Relaxed structures from a DFT study of Mn on Si's site in SiC (P63mc)

They can include metastable forms and reference structures, such as a clean host or a free molecule. Learned potentials proposed many of the starting structures, and made any amorphous part.

A periodic cell (C92MnSi91, charge -2, atomic moments summing to 4.2 μB), relaxed in r2SCAN:
184
Lattice="1.5389 7.9964 10.0772 10.7724 7.9964 0 -9.2335 10.6619 0" pbc="T T T"
Si -3.082 5.338 0.001
Si 3.082 5.34 0.001
Si -1.539 7.996 -0.001
Si 1.535 7.998 0
Si 4.608 8.001 0.001
Si -3.07 10.66 0.001
Si 3.081 10.663 0
Si -1.542 13.317 0
Si 4.623 13.32 0.001
Mn 1.539 18.656 0.026
C 1.539 2.668 1.891
C 0 5.332 1.888
C 3.078 5.334 1.89
C -4.618 7.997 1.889
C -1.539 7.998 1.888
C 1.538 8 1.888
C 4.616 7.996 1.89
C 7.693 7.993 1.889
C -6.154 10.66 1.892
C -3.075 10.657 1.892
C 0.002 10.665 1.885
C 3.082 10.665 1.888
C 6.161 10.659 1.89
C 9.234 10.663 1.89
C -4.62 13.324 1.891
C -1.544 13.324 1.89
C 1.54 13.331 1.887
C 4.624 13.326 1.891
C 7.695 13.331 1.89
C -3.079 15.991 1.888
C -0.003 15.99 1.889
C 3.08 15.992 1.89
C 1.539 18.658 2.08
Si -1.538 4.435 2.518
Si 1.539 4.436 2.52
Si -3.08 7.109 2.52
Si 0.001 7.108 2.52
Si 3.078 7.109 2.52
Si 6.162 7.108 2.517
Si -4.623 9.776 2.521
Si -1.536 9.775 2.52
Si 1.541 9.777 2.518
Si 4.621 9.773 2.519
Si 7.705 9.766 2.518
Si 10.773 9.758 2.532
Si -6.165 12.433 2.52
Si -3.081 12.436 2.52
Si 0.001 12.444 2.515
Si 3.079 12.445 2.516
Si 6.16 12.435 2.52
Si -4.617 15.101 2.517
Si -1.534 15.106 2.517
Si 1.539 15.115 2.517
Si 4.611 15.108 2.519
Si 0.014 17.776 2.531
Si 3.064 17.777 2.532
C 1.54 4.447 4.416
C 0 7.11 4.411
C 3.078 7.11 4.411
C -4.612 9.772 4.419
C -1.536 9.774 4.412
C 1.541 9.776 4.409
C 4.617 9.774 4.413
C 7.695 9.77 4.42
C -6.157 12.438 4.422
C -3.077 12.436 4.416
C 0.001 12.444 4.408
C 3.079 12.444 4.409
C 6.155 12.436 4.416
C 9.228 12.44 4.413
C -4.614 15.101 4.411
C -1.541 15.101 4.415
C 1.539 15.108 4.418
C 4.619 15.102 4.417
C 7.692 15.103 4.412
C -3.079 17.766 4.412
C -0.018 17.758 4.44
C 3.097 17.76 4.442
C 1.539 20.457 4.442
Si -0.004 5.332 5.038
Si -1.54 7.994 5.038
Si 1.54 7.998 5.05
Si 4.619 7.994 5.038
Si -3.074 10.66 5.043
Si 0.003 10.667 5.036
Si 3.077 10.667 5.037
Si 6.157 10.658 5.043
Si 9.234 10.664 5.048
Si -4.617 13.325 5.041
Si -1.538 13.328 5.04
Si 1.539 13.333 5.037
Si 4.617 13.328 5.041
Si 7.693 13.327 5.041
Si -6.152 15.994 5.038
Si -3.078 15.992 5.039
Si -0.005 15.993 5.045
Si 3.081 15.994 5.046
Si 6.155 15.992 5.041
Si -1.541 18.653 5.047
Si 1.538 18.659 5.026
Si 4.619 18.654 5.047
Si 3.075 21.33 5.048
C 1.539 7.995 6.93
C -3.073 10.66 6.931
C 0.002 10.67 6.911
C 3.076 10.671 6.912
C 6.152 10.661 6.931
C -4.613 13.326 6.929
C -1.538 13.328 6.928
C 1.54 13.33 6.926
C 4.617 13.329 6.928
C 7.691 13.325 6.929
C 10.764 13.321 6.914
C -6.146 15.989 6.914
C -3.075 15.993 6.928
C 0.001 15.99 6.935
C 3.078 15.992 6.934
C 6.154 15.995 6.929
C 9.227 15.985 6.913
C -4.611 18.655 6.914
C -1.541 18.66 6.935
C 1.542 18.661 6.928
C 4.623 18.663 6.936
C -0.005 21.324 6.935
C 3.084 21.328 6.936
Si -0.013 8.892 7.573
Si 3.089 8.893 7.573
Si -1.532 11.55 7.565
Si 1.539 11.547 7.556
Si 7.692 11.548 7.565
Si 4.612 11.55 7.566
Si -3.076 14.217 7.56
Si 0.001 14.215 7.559
Si 3.078 14.216 7.559
Si 6.155 14.218 7.56
Si 9.237 14.215 7.558
Si -7.695 16.864 7.573
Si -4.62 16.885 7.557
Si -1.539 16.883 7.559
Si 1.539 16.885 7.556
Si 4.616 16.883 7.56
Si 7.699 16.877 7.565
Si -3.081 19.544 7.568
Si 0.001 19.545 7.56
Si 3.079 19.549 7.561
Si 6.162 19.546 7.565
Si 1.537 22.213 7.568
Si 4.622 22.217 7.568
C 3.221 8.969 9.391
C 1.539 11.555 9.449
C 10.629 16.964 9.39
C 3.078 24.71 9.391
C -1.548 11.578 9.457
C 4.627 11.579 9.458
C -3.078 14.224 9.454
C 0 14.219 9.453
C 3.077 14.221 9.453
C 6.157 14.224 9.454
C 9.232 14.213 9.451
C -4.615 16.883 9.45
C -1.537 16.879 9.454
C 1.538 16.882 9.452
C 4.607 16.883 9.454
C 7.668 16.877 9.457
C -3.049 19.543 9.459
C 0.005 19.537 9.455
C 3.083 19.545 9.455
C 6.163 19.541 9.457
C -1.54 22.21 9.457
C 1.522 22.187 9.459
C 4.639 22.19 9.459
Si -0.008 10.648 10.065
Si 3.087 10.65 10.066
Si 1.539 13.321 10.075
Si 7.7 13.33 10.074
Si -3.085 16 10.075
Si 9.242 16.006 10.065
Si -4.625 18.675 10.067
Si 1.544 18.659 10.074
Si 7.702 18.654 10.075
Si -3.081 21.322 10.076
Si 3.081 21.328 10.073
Si 1.556 23.985 10.065
Si 4.601 23.988 10.066

A periodic cell (C92MnSi91, atomic moments summing to 2.8 μB), relaxed in r2SCAN:
184
Lattice="1.5389 7.9964 10.0772 10.7724 7.9964 0 -9.2335 10.6619 0" pbc="T T T"
Si -1.53 2.666 0.004
Si 1.564 2.682 0.002
Si -3.075 5.332 0
Si 0.003 5.33 0
Si 3.083 5.342 0.001
Si -4.615 7.998 -0.001
Si -1.538 7.996 -0.001
Si 1.536 7.997 -0.001
Si 4.609 7.999 0
Si 7.672 7.984 0.001
Si -6.128 10.674 0.003
Si -3.064 10.66 0
Si 3.079 10.662 -0.001
Si 6.156 10.66 -0.001
Si -1.543 13.319 -0.001
Si 4.619 13.328 0
Si -0.022 15.979 0
Si 3.083 15.999 0.004
C 1.55 2.675 1.89
C 0.002 5.332 1.889
C 3.08 5.337 1.89
C -4.615 7.997 1.888
C -1.537 7.996 1.889
C 1.54 7.997 1.889
C 4.615 7.998 1.889
C 7.689 7.994 1.886
C -6.14 10.666 1.891
C -3.07 10.661 1.889
C 0.004 10.661 1.888
C 3.08 10.662 1.888
C 6.158 10.662 1.887
C 9.237 10.663 1.889
C -4.613 13.329 1.889
C -1.539 13.325 1.888
C 1.54 13.328 1.887
C 4.619 13.327 1.888
C 7.696 13.328 1.888
C -3.079 15.992 1.888
C -0.004 15.987 1.887
C 3.081 15.993 1.889
C 1.545 18.661 1.919
Si -1.538 4.444 2.52
Si 1.544 4.448 2.521
Si -3.077 7.108 2.519
Si 0.002 7.109 2.521
Si 3.078 7.111 2.523
Si 6.153 7.107 2.52
Si -4.608 9.774 2.52
Si -1.535 9.773 2.52
Si 1.541 9.773 2.52
Si 4.619 9.774 2.52
Si 7.696 9.771 2.518
Si 10.783 9.788 2.511
Si -6.15 12.442 2.521
Si -3.076 12.438 2.52
Si 0.001 12.438 2.519
Si 3.079 12.439 2.518
Si 6.157 12.438 2.518
Si -4.616 15.105 2.52
Si -1.541 15.101 2.52
Si 1.538 15.105 2.517
Si 4.62 15.103 2.519
Si -0.006 17.765 2.504
Si 3.097 17.771 2.511
C 1.54 4.445 4.415
C 0.002 7.109 4.417
C 3.078 7.11 4.418
C -4.614 9.773 4.414
C -1.537 9.773 4.415
C 1.541 9.774 4.416
C 4.617 9.774 4.414
C 7.695 9.772 4.412
C -6.154 12.44 4.416
C -3.078 12.438 4.415
C 0 12.438 4.414
C 3.078 12.44 4.412
C 6.155 12.438 4.413
C 9.232 12.439 4.412
C -4.617 15.105 4.415
C -1.54 15.103 4.414
C 1.539 15.104 4.412
C 4.618 15.105 4.412
C 7.694 15.104 4.412
C -3.079 17.769 4.413
C 0 17.768 4.409
C 3.081 17.77 4.411
C 1.541 20.437 4.412
Si -0.002 5.33 5.036
Si -1.54 7.995 5.036
Si 1.542 7.998 5.044
Si 4.619 7.997 5.039
Si -3.076 10.662 5.039
Si 0.001 10.661 5.038
Si 3.08 10.664 5.039
Si 6.156 10.662 5.039
Si 9.232 10.661 5.036
Si -4.616 13.328 5.039
Si -1.539 13.327 5.038
Si 1.539 13.327 5.037
Si 4.617 13.328 5.037
Si 7.693 13.327 5.037
Si -6.156 15.995 5.039
Si -3.078 15.993 5.039
Si 0 15.992 5.036
Si 3.078 15.992 5.035
Si 6.156 15.993 5.037
Si -1.539 18.657 5.036
Si 1.54 18.658 5.032
Si 4.62 18.66 5.037
Si 3.08 21.326 5.038
C 1.545 8 6.943
C -3.077 10.662 6.928
C 0.001 10.662 6.927
C 3.081 10.668 6.925
C 6.156 10.662 6.927
C -4.615 13.328 6.928
C -1.538 13.327 6.927
C 1.54 13.327 6.926
C 4.617 13.331 6.924
C 7.691 13.327 6.925
C 10.765 13.324 6.921
C -6.155 15.994 6.928
C -3.077 15.993 6.927
C 0.001 15.992 6.925
C 3.079 15.993 6.924
C 6.154 15.993 6.925
C 9.227 15.989 6.922
C -4.61 18.658 6.925
C -1.535 18.656 6.924
C 1.542 18.657 6.922
C 4.619 18.659 6.926
C -0.001 21.322 6.924
C 3.078 21.324 6.927
Si -0.012 8.881 7.551
Si 3.098 8.896 7.567
Si 1.542 11.55 7.559
Si 7.694 11.55 7.557
Si -1.538 11.55 7.558
Si 4.62 11.556 7.561
Si -3.077 14.217 7.559
Si 0.001 14.215 7.558
Si 3.078 14.217 7.558
Si 6.154 14.218 7.558
Si 9.228 14.213 7.555
Si -7.704 16.872 7.552
Si -4.615 16.884 7.559
Si -1.537 16.881 7.558
Si 1.54 16.881 7.556
Si 4.616 16.882 7.558
Si 7.69 16.881 7.559
Si -3.071 19.547 7.561
Si 0.003 19.545 7.556
Si 3.079 19.546 7.556
Si 6.157 19.548 7.558
Si 1.536 22.209 7.558
Si 4.617 22.213 7.558
C 3.19 8.95 9.438
C 9.221 14.209 9.448
C 10.693 16.89 9.434
C 3.044 24.802 9.435
C 1.547 11.55 9.453
C -1.537 11.55 9.452
C 4.633 11.575 9.454
C -3.076 14.216 9.453
C 0.002 14.215 9.453
C 3.079 14.218 9.453
C 6.155 14.223 9.453
C -4.613 16.888 9.453
C -1.537 16.88 9.453
C 1.538 16.881 9.452
C 4.611 16.883 9.453
C 7.676 16.882 9.453
C -3.046 19.548 9.454
C 0.008 19.541 9.451
C 3.082 19.547 9.451
C 6.157 19.548 9.453
C -1.537 22.212 9.451
C 1.527 22.197 9.452
C 4.617 22.213 9.452
Mn 1.563 8.008 10.033
Si 7.687 13.325 10.075
Si 1.544 18.658 10.076
Si -3.073 21.326 10.076
Si 3.074 21.325 10.076

A periodic cell (C48MnSi47, charge +1, net moment 2 μB), relaxed in HSE06:
96
Lattice="0 0 10.0772 9.2335 5.3309 0 0 10.6619 0" pbc="T T T"
Si 1.531 2.691 0.012
Si 4.608 2.663 0.002
Si 0.002 5.339 0.002
Si 3.079 5.333 0.003
Si 6.136 5.313 0.013
Si 1.571 7.99 0.014
Si 4.625 7.991 0.002
Si 7.703 8.025 0.014
Si 3.096 10.644 0.013
Si 6.159 10.663 0.002
Si 7.67 13.322 0.012
C 0 0 1.897
C 1.539 2.673 1.889
C -0.001 5.335 1.888
C 3.077 5.331 1.888
C 6.149 5.328 1.892
C 1.544 7.996 1.891
C 4.618 7.995 1.889
C 7.691 8 1.893
C 3.086 10.662 1.89
C 6.156 10.662 1.887
C 4.616 13.325 1.888
C 7.694 13.323 1.89
Si -0.001 1.804 2.516
Si 3.077 1.779 2.521
Si 4.607 4.438 2.523
Si 7.67 4.428 2.517
Si 1.538 4.451 2.523
Si 0.002 7.106 2.524
Si 3.082 7.103 2.525
Si 6.151 7.106 2.524
Si 1.562 9.763 2.516
Si 4.623 9.769 2.524
Si 7.693 9.78 2.523
Si 6.151 12.434 2.523
C 3.076 1.778 4.412
C 1.535 4.446 4.415
C 4.613 4.438 4.415
C 7.696 4.442 4.409
C 0.002 7.112 4.415
C 3.08 7.106 4.416
C 6.155 7.104 4.416
C 9.23 7.11 4.408
C 1.542 9.776 4.409
C 4.62 9.771 4.415
C 7.693 9.775 4.414
C 6.155 12.437 4.413
Si 0.002 0.002 5.018
Si 1.54 2.67 5.03
Si 3.078 5.329 5.039
Si 6.151 5.327 5.033
Si 1.544 7.996 5.034
Si 4.618 7.995 5.039
Si 7.69 8.001 5.034
Si 3.085 10.664 5.033
Si 6.156 10.663 5.041
Si 9.231 10.665 5.038
Si 4.618 13.324 5.039
Si 7.694 13.324 5.033
C 0 0 6.914
C 1.534 2.667 6.923
C 4.615 2.666 6.927
C -0.001 5.332 6.926
C 3.076 5.331 6.928
C 6.156 5.328 6.926
C 1.542 8 6.926
C 4.619 7.994 6.928
C 7.694 7.995 6.926
C 3.078 10.662 6.925
C 6.156 10.662 6.929
C 7.696 13.33 6.925
Si 1.54 0.89 7.53
Si 7.694 6.219 7.533
Si 0.003 8.884 7.532
Si 3.077 3.553 7.553
Si 1.539 6.221 7.554
Si 4.616 6.218 7.555
Si 3.085 8.886 7.553
Si 6.156 8.886 7.556
Si 9.232 8.889 7.553
Si 4.619 11.552 7.554
Si 7.696 11.551 7.555
Si 6.155 14.213 7.555
C 1.559 0.9 9.442
C 3.074 3.552 9.449
C 1.541 6.225 9.45
C 7.667 6.238 9.444
C 0.005 8.854 9.444
C 0.001 3.563 9.45
C 6.149 3.55 9.453
C 4.618 6.219 9.451
C 3.089 8.883 9.45
C 6.16 8.884 9.452
C 4.613 11.549 9.451
C 7.698 11.553 9.452
Mn 9.229 5.33 10.058

A periodic cell (C48MnSi47, net moment 3 μB), relaxed in HSE06:
96
Lattice="0 0 10.0772 9.2335 5.3309 0 0 10.6619 0" pbc="T T T"
Si 1.56 2.683 0
Si 3.077 5.345 0.002
Si 6.133 5.315 0.001
Si 1.543 8.005 0.004
Si 7.708 7.998 0.004
Si 3.099 10.672 0
Si 6.164 10.651 0.002
Si 7.67 13.31 0.001
C 0.001 0.001 1.926
C 1.546 2.676 1.89
C 4.614 2.664 1.887
C 0 5.333 1.887
C 3.077 5.334 1.89
C 6.147 5.329 1.888
C 1.541 7.995 1.89
C 4.618 7.995 1.887
C 7.695 7.999 1.89
C 3.089 10.663 1.89
C 6.157 10.659 1.89
C 7.688 13.319 1.888
Si 0.006 1.792 2.511
Si 3.078 1.777 2.521
Si 1.538 4.449 2.521
Si 4.61 4.44 2.52
Si 7.682 4.435 2.506
Si 3.08 7.107 2.522
Si 6.154 7.106 2.518
Si 1.554 9.771 2.512
Si 4.621 9.77 2.521
Si 7.694 9.776 2.521
Si 6.149 12.435 2.52
Si 9.23 12.439 2.519
C -0.001 1.779 4.412
C 3.074 1.775 4.415
C 1.537 4.445 4.414
C 4.612 4.439 4.413
C 7.692 4.442 4.409
C 3.079 7.106 4.415
C 6.156 7.107 4.413
C 1.54 9.772 4.412
C 4.618 9.771 4.414
C 7.694 9.776 4.415
C 6.151 12.438 4.413
C 9.232 12.441 4.414
Si 0.002 0.001 5.034
Si 1.539 2.669 5.036
Si 4.613 2.663 5.04
Si 0 5.333 5.039
Si 3.077 5.33 5.04
Si 6.152 5.328 5.032
Si 1.54 7.995 5.036
Si 4.617 7.996 5.039
Si 7.694 7.999 5.035
Si 3.081 10.66 5.037
Si 6.154 10.662 5.039
Si 7.69 13.327 5.032
C 0.006 0.003 6.934
C 1.537 2.671 6.922
C 4.61 2.662 6.927
C 3.076 5.333 6.926
C 6.149 5.326 6.919
C 1.537 7.999 6.926
C 4.618 7.995 6.927
C 7.695 7.995 6.925
C 3.08 10.659 6.922
C 6.156 10.66 6.926
C 9.232 10.664 6.927
C 7.687 13.325 6.919
Si 7.685 6.215 7.546
Si 9.224 14.208 7.549
Si 1.558 0.901 7.567
Si 0.002 3.556 7.558
Si 3.076 3.557 7.562
Si 6.15 3.55 7.553
Si 1.539 6.222 7.559
Si 4.614 6.219 7.559
Si 3.079 8.886 7.559
Si 6.157 8.884 7.559
Si 4.618 11.547 7.562
Si 7.693 11.549 7.56
C 1.651 0.96 9.436
C 7.614 6.228 9.434
C 9.195 14.135 9.435
C 6.143 14.207 9.447
C 0.009 3.558 9.453
C 3.087 3.582 9.455
C 1.537 6.229 9.454
C 4.606 6.224 9.454
C 3.083 8.89 9.454
C 6.162 8.877 9.453
C 4.641 11.543 9.455
C 7.689 11.535 9.454
Mn 0.022 10.671 10.033
Si 4.609 2.661 10.073
Si -0.001 5.335 10.075
Si 4.619 7.995 10.075

A periodic cell (C48MnSi47, charge -1, net moment 4 μB), relaxed in HSE06:
96
Lattice="0 0 10.0772 9.2335 5.3309 0 0 10.6619 0" pbc="T T T"
Si 3.079 5.332 0
Si 6.157 10.662 0
C 1.542 2.671 1.886
C 4.616 2.665 1.887
C 3.077 5.331 1.891
C 6.146 5.331 1.888
C 1.542 7.988 1.887
C 4.617 7.996 1.887
C 7.689 8.004 1.887
C 3.084 10.662 1.886
C 6.155 10.662 1.891
C 9.232 10.663 1.887
C 7.689 13.319 1.889
C 9.227 5.327 1.96
Si 3.075 1.776 2.515
Si 1.537 4.443 2.517
Si 4.613 4.441 2.519
Si 7.684 4.437 2.513
Si 3.078 7.106 2.518
Si 6.155 7.107 2.517
Si 9.23 7.113 2.507
Si 1.541 9.768 2.507
Si 4.616 9.772 2.517
Si 7.692 9.775 2.518
Si 6.152 12.437 2.519
Si 9.231 12.439 2.517
C 0 1.781 4.414
C 3.076 1.776 4.413
C 1.537 4.447 4.412
C 4.612 4.44 4.414
C 7.688 4.439 4.418
C 3.08 7.107 4.413
C 6.157 7.106 4.414
C 1.543 9.772 4.414
C 4.619 9.77 4.412
C 7.695 9.776 4.413
C 6.151 12.437 4.414
C 9.232 12.441 4.415
Si 0 0 5.045
Si 1.538 2.67 5.037
Si 4.615 2.664 5.041
Si 0 5.334 5.04
Si 3.077 5.332 5.039
Si 6.153 5.328 5.04
Si 1.542 7.997 5.037
Si 4.619 7.995 5.039
Si 7.697 7.999 5.037
Si 3.081 10.659 5.037
Si 6.156 10.662 5.039
Si 7.69 13.327 5.04
C 0.002 0.001 6.944
C 1.54 2.673 6.918
C 4.614 2.664 6.928
C 0.001 5.336 6.927
C 3.078 5.331 6.924
C 6.151 5.329 6.922
C 1.545 7.993 6.92
C 4.621 7.994 6.926
C 7.695 8.004 6.919
C 3.085 10.659 6.918
C 6.156 10.662 6.924
C 7.691 13.324 6.923
Si 1.56 0.9 7.572
Si 0.001 3.556 7.557
Si 3.078 3.557 7.566
Si 6.157 3.554 7.56
Si 1.543 6.219 7.565
Si 4.616 6.218 7.566
Si 7.681 6.231 7.573
Si 0.003 8.867 7.574
Si 3.081 8.885 7.558
Si 6.158 8.888 7.565
Si 4.619 11.549 7.566
Si 7.693 11.55 7.566
C 1.675 0.967 9.416
C 0.001 3.558 9.449
C 7.564 6.3 9.424
C 0.004 8.732 9.425
C 3.082 8.884 9.449
C 3.093 3.577 9.457
C 6.157 3.555 9.452
C 1.552 6.197 9.457
C 4.594 6.223 9.457
C 6.143 8.908 9.456
C 7.687 11.53 9.457
C 4.644 11.552 9.457
Mn 9.232 5.33 10.041
Si 1.553 2.668 10.064
Si 4.617 2.666 10.07
Si 0.001 5.33 10.07
Si 6.147 5.343 10.068
Si 1.538 7.982 10.067
Si 4.616 7.998 10.07
Si 7.681 8.003 10.066
Si 3.087 10.673 10.064
Si 7.7 13.315 10.068

A periodic cell (C48MnSi47, charge -2, net moment 5 μB), relaxed in HSE06:
96
Lattice="0 0 10.0772 9.2335 5.3309 0 0 10.6619 0" pbc="T T T"
Mn 0 0.001 0.013
Si 3.079 5.332 0
Si 6.157 10.662 0
C 1.54 2.668 1.886
C 4.616 2.665 1.885
C -0.001 5.332 1.886
C 3.076 5.333 1.892
C 6.152 5.33 1.886
C 1.54 7.996 1.886
C 4.617 7.996 1.886
C 7.694 7.998 1.885
C 3.081 10.662 1.886
C 6.156 10.66 1.892
C 7.692 13.325 1.886
C 0 0.001 2.079
Si -0.001 1.761 2.529
Si 3.071 1.774 2.512
Si 1.536 4.439 2.514
Si 4.617 4.443 2.513
Si 7.707 4.451 2.527
Si 3.073 7.112 2.513
Si 6.16 7.104 2.513
Si 1.524 9.782 2.528
Si 4.612 9.774 2.514
Si 7.695 9.768 2.513
Si 6.156 12.44 2.513
Si 9.232 12.445 2.512
C -0.001 1.802 4.434
C 3.074 1.775 4.413
C 4.609 4.438 4.409
C 7.671 4.429 4.432
C 1.538 4.452 4.41
C -0.001 7.113 4.412
C 3.085 7.105 4.409
C 6.159 7.105 4.413
C 1.56 9.761 4.433
C 4.624 9.768 4.41
C 7.696 9.781 4.409
C 6.148 12.435 4.409
Si -0.001 0 5.027
Si 1.535 2.674 5.041
Si 4.612 2.663 5.038
Si 0 5.339 5.039
Si 3.078 5.332 5.038
Si 6.15 5.323 5.042
Si 1.548 7.996 5.042
Si 4.623 7.993 5.039
Si 7.699 8.005 5.042
Si 3.084 10.654 5.041
Si 6.157 10.662 5.039
Si 7.685 13.327 5.042
C -0.001 0 6.919
C 1.541 2.677 6.915
C 4.612 2.663 6.926
C 0.001 5.336 6.928
C 3.079 5.33 6.925
C 6.144 5.327 6.916
C 1.55 7.988 6.916
C 4.622 7.995 6.928
C 7.692 8.01 6.915
C 3.09 10.658 6.915
C 6.156 10.663 6.925
C 7.685 13.32 6.916
Si 1.552 0.896 7.567
Si 0.001 3.553 7.557
Si 3.076 3.554 7.569
Si 6.157 3.555 7.557
Si 1.543 6.221 7.569
Si 4.619 6.218 7.569
Si 7.683 6.228 7.566
Si 0.002 8.87 7.566
Si 3.078 8.886 7.557
Si 6.159 8.887 7.569
Si 4.617 11.548 7.569
Si 7.694 11.553 7.569
C 1.692 0.977 9.383
C 0 3.556 9.449
C 6.155 3.554 9.449
C 7.544 6.309 9.383
C 0.002 8.71 9.383
C 3.08 8.885 9.449
C 3.093 3.578 9.459
C 1.553 6.194 9.459
C 4.591 6.222 9.46
C 6.14 8.91 9.459
C 7.684 11.528 9.46
C 4.646 11.551 9.46
Si 1.552 2.654 10.059
Si 4.618 2.667 10.067
Si 0 5.328 10.068
Si 6.161 5.348 10.059
Si 1.523 7.991 10.058
Si 4.613 7.998 10.068
Si 7.682 7.986 10.058
Si 3.074 10.679 10.059
Si 7.712 13.325 10.059

A periodic cell (C48MnSi47, charge +3), relaxed in HSE06 with forces of up to 0.13 eV/Å left:
96
Lattice="0 0 10.0772 9.2335 5.3309 0 0 10.6619 0" pbc="T T T"
Si 1.526 2.718 0.026
Si 4.606 2.659 0.008
Si 0.003 5.347 0.01
Si 3.081 5.334 0.006
Si 6.121 5.298 0.025
Si 1.586 7.986 0.021
Si 4.629 7.992 0.008
Si 7.707 8.048 0.024
Si 3.118 10.623 0.026
Si 6.16 10.665 0.006
Si 7.649 13.317 0.023
C 9.226 5.332 1.767
C 1.545 2.671 1.89
C 4.616 2.665 1.889
C 0.002 5.332 1.891
C 3.079 5.335 1.887
C 6.149 5.337 1.89
C 1.536 7.994 1.889
C 4.618 7.999 1.889
C 7.688 7.997 1.889
C 3.083 10.666 1.889
C 6.157 10.661 1.886
C 7.697 13.319 1.889
Si 0.003 1.845 2.518
Si 3.087 1.783 2.53
Si 4.605 4.437 2.532
Si 7.638 4.409 2.517
Si 1.543 4.456 2.532
Si 0.001 7.099 2.531
Si 3.091 7.101 2.532
Si 6.146 7.113 2.531
Si 1.602 9.74 2.519
Si 4.632 9.769 2.532
Si 7.696 9.79 2.533
Si 6.146 12.434 2.532
C 0 1.77 4.392
C 3.079 1.779 4.415
C 1.539 4.441 4.42
C 4.618 4.444 4.418
C 7.7 4.446 4.393
C 0 7.107 4.417
C 3.076 7.11 4.419
C 6.154 7.109 4.416
C 1.534 9.778 4.392
C 4.615 9.776 4.418
C 7.695 9.771 4.418
C 6.157 12.441 4.418
Si 1.546 2.665 5.03
Si 4.619 2.667 5.041
Si 0 5.327 5.042
Si 3.077 5.331 5.043
Si 6.151 5.337 5.032
Si 9.23 5.33 5.008
Si 1.534 7.99 5.031
Si 4.613 7.999 5.041
Si 7.686 7.997 5.031
Si 3.082 10.669 5.03
Si 6.155 10.662 5.043
Si 7.697 13.321 5.032
C 1.532 2.662 6.934
C 4.614 2.665 6.927
C 0 5.334 6.928
C 3.078 5.332 6.93
C 6.163 5.328 6.935
C 1.539 8.004 6.933
C 4.621 7.994 6.927
C 7.701 7.992 6.933
C 0 10.66 6.897
C 3.07 10.66 6.933
C 6.156 10.662 6.929
C 7.695 13.333 6.933
Si 1.53 0.883 7.501
Si 7.703 6.214 7.505
Si 0 8.891 7.504
Si 3.086 8.88 7.549
Si 4.617 11.552 7.549
Si 6.148 3.549 7.552
Si 0 3.562 7.551
Si 3.079 3.554 7.55
Si 1.539 6.217 7.551
Si 4.615 6.219 7.551
Si 6.154 8.886 7.55
Si 7.694 11.548 7.551
C 3.069 3.54 9.448
C 6.149 3.549 9.449
C 1.536 6.235 9.448
C 4.628 6.218 9.448
C 3.085 8.881 9.445
C 6.165 8.873 9.447
C 9.232 8.892 9.448
C 4.6 11.547 9.447
C 7.701 11.559 9.449
C 1.475 0.853 9.477
C 7.744 6.189 9.48
C 0.001 8.94 9.476
Mn 0 -0.001 10.057

A periodic cell (C48MnSi47, charge +3, net moment 2 μB), relaxed in HSE06 with forces of up to 0.17 eV/Å left:
96
Lattice="0 0 10.0772 9.2335 5.3309 0 0 10.6619 0" pbc="T T T"
Si 1.534 2.694 0.012
Si 4.614 2.663 0.002
Si 0.006 5.343 0.001
Si 3.084 5.334 0.002
Si 6.143 5.315 0.011
Si 1.571 7.99 0.01
Si 4.631 7.995 0.001
Si 7.704 8.026 0.009
Si 3.101 10.642 0.012
Si 6.162 10.665 0.002
Si 7.676 13.325 0.012
C 0.002 0 1.891
C 1.54 2.673 1.888
C 4.613 2.663 1.886
C 0.001 5.337 1.886
C 3.079 5.33 1.885
C 6.15 5.329 1.888
C 1.548 7.99 1.886
C 4.623 7.993 1.885
C 7.694 8.007 1.887
C 3.086 10.658 1.888
C 6.156 10.663 1.885
C 7.691 13.323 1.888
Si 0.004 1.809 2.514
Si 4.619 4.442 2.524
Si 7.68 4.433 2.516
Si 1.547 4.453 2.523
Si 0.01 7.112 2.521
Si 3.094 7.105 2.522
Si 6.165 7.113 2.52
Si 1.57 9.759 2.513
Si 4.631 9.774 2.522
Si 7.701 9.787 2.522
Si 3.083 12.441 2.52
Si 6.157 12.439 2.524
C 3.076 1.776 4.408
C 1.538 4.444 4.41
C 4.614 4.441 4.41
C 7.694 4.443 4.403
C 3.078 7.107 4.409
C 6.155 7.108 4.408
C 9.232 7.106 4.402
C 1.535 9.774 4.402
C 4.617 9.773 4.41
C 7.693 9.776 4.409
C 6.153 12.439 4.41
C 9.232 12.44 4.408
Si 1.528 2.664 5.04
Si 4.604 2.661 5.046
Si 3.066 5.326 5.047
Si 6.141 5.329 5.041
Si 9.223 5.328 5.029
Si 1.53 7.988 5.04
Si 4.605 7.992 5.046
Si 7.68 7.997 5.041
Si 3.067 10.658 5.04
Si 6.143 10.659 5.047
Si 9.221 10.659 5.046
Si 7.683 13.321 5.041
C 0.001 0 6.911
C 1.54 2.667 6.922
C 0.004 5.334 6.924
C 3.081 5.332 6.925
C 6.16 5.33 6.924
C 1.542 8 6.923
C 4.622 7.997 6.924
C 7.7 7.998 6.924
C 3.08 10.66 6.922
C 6.159 10.663 6.925
C 4.62 13.328 6.923
C 7.696 13.33 6.924
Si 1.531 0.885 7.537
Si 7.694 6.218 7.534
Si -0.001 8.886 7.534
Si 3.073 3.55 7.562
Si 6.15 3.551 7.564
Si 1.535 6.218 7.562
Si 4.612 6.216 7.562
Si 3.075 8.88 7.563
Si 6.151 8.884 7.562
Si 9.227 8.886 7.564
Si 4.61 11.549 7.562
Si 7.689 11.549 7.562
C 1.558 0.899 9.443
C 3.076 3.55 9.449
C 1.543 6.223 9.449
C 4.622 6.216 9.449
C 7.675 6.234 9.442
C 0.004 8.862 9.442
C 6.16 8.887 9.449
C 4.612 11.549 9.449
C 7.696 11.555 9.449
C 6.149 3.549 9.452
C 0 3.567 9.451
C 3.09 8.878 9.451
Mn 0 0.001 10.06
